[PET-MAD-S 1.6 (machine-learned potential)] La4Si3 (space group I-43d), neutral La vacancy, 28-atom cell, La-rich: formation energy = 3.48 eV